{"compound": "TiHf2S6", "space_group": "No. 162", "method": "HSE", "calculated smallest direct gap [eV]": 2.038}